Computed values

With a tunnelling model on HSE06 with spin–orbit coupling, we obtain for the Ga-on-Ge substitutional defect with 5 Ti and 1 Ge neighbours in the amorphous Ti0.50(Si,Ge)0.50 overlayer on Si0.5Ge0.5 (contact sample 13, site 1) a log10(contact resistivity in ohm-cm²) of -8.70.
Calculations on the Ru (10-12) grain boundary with C at interstitial site 2 with r²SCAN (CP2K, on a learned potential's structure, mesh ang: 28, transmission mesh ang: 130) yield an area-specific resistance of 0.604 fΩ m².
With r²SCAN (our DFT code, unrelaxed, k points: 4), we obtain for the arsenic impurity occupying silicon site 4 in plane 3, surrounded by 4 Si, at an amorphous Ti0.50Si0.50 contact on silicon (sample 26) a segregation energy relative to the bulk of -0.23 eV and a change in electron barrier height (ΔΦB,n) of -0.230 eV.
With kinetic Monte Carlo on BEEF-vdW (VASP), we obtain for oxygen on Zr(0001), after 13.2 L of O2 at 300 K an O* coverage of 0.89 ML.
Calculations on oxygen on a monolayer of Ru on Rh on Ru(0001) at +2% strain with the mean of r²SCAN and BEEF-vdW yield an O adatom adsorption energy (1/4 ML) of -2.98 eV, a differential O adsorption energy from 1/4 to 1/2 ML of -2.51 eV, a differential adsorption energy of oxygen on going from 1/2 to 1 monolayer of -1.90 eV, a change in work function at a coverage of 1/4 monolayer of 0.21 eV, a frequency of the oxygen vibration normal to the surface at 1/4 ML coverage of 446 1/cm and an energy of surface–subsurface layer interchange in the presence of chemisorbed O of 0.039 eV atom⁻¹.
Calculations on boron diffusing along the Si²⁺–O–Si⁴⁺ bridge (across site 21, ∠Si–O–Si = 150°) in Si(001)/SiO2 interface model B with net charge +1 with HSE06 (CP2K, on a learned potential's structure) yield an activation energy for migration of 1.53 eV.
Calculations on As for Ge in plane 4 (site 3, with 1 Ge and 3 Si as neighbours) at a contact of amorphous Ti0.50(Si,Ge)0.50 on Si0.5Ge0.5, sample 6 with HSE06 with spin–orbit coupling yield a segregation energy relative to the bulk of -0.66 eV and a change in electron barrier height (ΔΦB,n) of -0.652 eV.
Calculations on the Σ5(210) boundary of molybdenum with both its expanded and its compressed atomic site left vacant with LDA (VASP, on a learned potential's structure) yield a ΔE_seg per defect of -2.19 eV and a GB energy of 3.17 J m-2.
With r²SCAN (our DFT code, on VASP's structure, force limit: 0.01), we obtain for the a-Ti0.50Si0.50/Si contact with Si-site P in the film (wide sample #7, site #23, neighbors 7 × Ti, 2 × Si) a segregation energy relative to the bulk of -0.65 eV and a change in electron barrier height (ΔΦB,n) of 0.001 eV.
With r²SCAN (VASP), we obtain for O_ads on Ti(0001) (O2 dose 48 L, dosing temperature 450 K) an Ead of the most recently adsorbed O atoms of -5.80 eV and a ⟨E_ads(O)⟩ of -6.17 eV.
With r²SCAN (our DFT code, free layers: 2, k points: 12, layers: 4), we obtain for oxygen adsorbed on +2%-strained Os(0001) with a subsurface Ir layer a differential adsorption energy of oxygen on going from 1/2 to 1 monolayer of -1.94 eV.
With HSE06 (our DFT code, unrelaxed, spin orbit: False), we obtain for the tin impurity in a cavity of the amorphous Ti0.50Si0.50 overlayer at its contact with the silicon substrate (site 1, neighbouring 4 Ti and 5 Si, sample 23) a segregation energy relative to the bulk of 0.79 eV and a change in electron barrier height (ΔΦB,n) of -0.164 eV.
With the mean of r²SCAN and BEEF-vdW, we obtain for O on Ru(0001) under -3% strain an O adatom adsorption energy (1/4 ML) of -2.66 eV and an energy of surface–subsurface layer interchange in the presence of chemisorbed O of 0.00 eV atom⁻¹.
Calculations on an O adlayer on a monolayer Al film atop Os on the Pd(111) substrate with RPA (VASP, free layers: 2, layers: 4) yield a differential adsorption energy of oxygen on going from 1/2 to 1 monolayer of -5.36 eV.
Calculations on a Σ5(210) grain boundary in copper with one sulfur atom in interstitial position 1 and another replacing the host atom at the large-volume site with HSE06 (our DFT code, on a learned potential's structure, coarse mesh) yield a ΔE_seg per defect of -1.26 eV.
Calculations on O on Re(0001) under +5% strain with r²SCAN (VASP, free layers: 2, k points: 12, layers: 4) yield an O adatom adsorption energy (1/4 ML) of -4.05 eV, a differential O adsorption energy from 1/4 to 1/2 ML of -3.90 eV and a differential adsorption energy of oxygen on going from 1/2 to 1 monolayer of -3.37 eV.
Calculations on a single Se atom moving along the O–Si⁴⁺–O linkage around site 21 (θ(Si–O–Si) = 150°, 141°) at the model B Si(001)–SiO2 interface with PET-MAD (a learned potential) yield an activation energy for migration of 0.45 eV.
With r²SCAN (CP2K, on a learned potential's structure, mesh ang: 28, transmission mesh ang: 130), we obtain for a Σ5(310) grain boundary in Cu (structure 2) with O at interstitial site 3 an area-specific resistance of 0.784 fΩ m².
With the mean of r²SCAN and BEEF-vdW, we obtain for oxygen on a monolayer of Pt on Rh on Ir(111) an O adatom adsorption energy (1/4 ML) of -0.61 eV, a frequency of the oxygen vibration normal to the surface at 1/4 ML coverage of 455 1/cm and an energy of surface–subsurface layer interchange in the presence of chemisorbed O of -0.23 eV atom⁻¹.
With r²SCAN (our DFT code, unrelaxed, spin orbit: False), we obtain for antimony replacing silicon at site 1 (surrounded by 3 Ti and 3 Si) in atomic plane 1 of sample 11 of an amorphous Ti0.50Si0.50 contact on silicon a segregation energy relative to the bulk of -1.26 eV and a change in electron barrier height (ΔΦB,n) of -0.041 eV.
Calculations on a-Ti0.33(Si,Ge)0.67/Si0.5Ge0.5 contact sample #2 with Si-site Al (plane 1, site #2, neighbors 1 × Ti, 2 × Ge, 2 × Si) with HSE06 with spin–orbit coupling yield a segregation energy relative to the bulk of -0.54 eV and a change in electron barrier height (ΔΦB,n) of 0.113 eV.
With HSE06 with spin–orbit coupling, we obtain for the tin impurity occupying silicon site 1 in plane 2, surrounded by 4 Si, at an amorphous Mo0.33Si0.67 contact on silicon (sample 2) a segregation energy relative to the bulk of 0.02 eV and a change in electron barrier height (ΔΦB,n) of -0.047 eV.
With PET-MAD (a learned potential), we obtain for a Mo Σ3(111) grain boundary with O at interstitial site 2 (2-fold supercell) a ΔE_seg per defect of -2.13 eV, a GB energy of 0.81 J m-2 and a grain-boundary free volume of 0.317 Å.
Calculations on a-Ti0.33(Si,Ge)0.67/Si0.5Ge0.5 contact sample #4 with Si-site P (plane 2, site #3, neighbors 1 × Ti, 3 × Ge, 1 × Si) with DFT-r2SCAN yield an excess volume introduced by the dopant of -1.34 Å³, a residual energy (dopant removed) of 0.0012 eV and an unsigned residual change in volume following dopant removal of 0.041 Å³.
Calculations on oxygen on a monolayer of Ru on Re(0001), after 15 L of O2 at 400 K with kinetic Monte Carlo on BEEF-vdW (VASP) yield an O* coverage of 0.55 ML.
Calculations on an O-covered Pt monolayer on Pt/Zn(0001) under a strain of +4% with BEEF-vdW (Quantum ESPRESSO, free layers: 2, k points: 12, layers: 4) yield an O adatom adsorption energy (1/4 ML) of -0.87 eV.
With r²SCAN (CP2K, relaxed, basis: DZVP, force limit: 0.08, mesh: 1, repeats: 2x2x1, spin orbit: False), we obtain for Ga migration in the +1 charge state along the O-Si⁴⁺-O path at the Si(110)/SiO2 interface (model E, around site 30, Si-O-Si angles 169° and 150°) a formation energy referenced to the atom in crystalline Si and the host in the same charge state of 2.61 eV.
With r²SCAN (our DFT code, four layers), we obtain for oxygen on two atomic layers of rhenium supported on the (111) face of aluminum an O adatom adsorption energy (1/4 ML) of -3.89 eV.
Calculations on the Ga-doped a-Ti0.50Si0.50/Si contact (sample 2, dopant on Si site 5 in the film, coordination 6 Ti + 3 Si) with HSE06 with spin–orbit coupling yield a segregation energy relative to the bulk of -0.65 eV and a change in electron barrier height (ΔΦB,n) of 0.007 eV.
Calculations on the insertion of Al(NH2) into H3Si-SH with MP2 (PySCF, basis: jun-cc-pV(Q+d)Z) yield an E(separated reactants) − E(complex) of 12.08 kJ/mol.
With r²SCAN (our DFT code, unrelaxed, k points: 4), we obtain for the phosphorus impurity occupying silicon site 1 in plane 2, surrounded by 4 Si, at an amorphous Ni0.50Si0.50 contact on silicon (sample 3) a segregation energy relative to the bulk of -0.92 eV and a change in electron barrier height (ΔΦB,n) of -0.630 eV.
Calculations on atomic oxygen on the Rh monolayer supported on Ru/Os(0001) at a strain of +3% with HSE06 (our DFT code, free layers: 2, k points: 12, layers: 4) yield an O adatom adsorption energy (1/4 ML) of -2.05 eV and a change in work function at a coverage of 1/4 monolayer of 0.52 eV.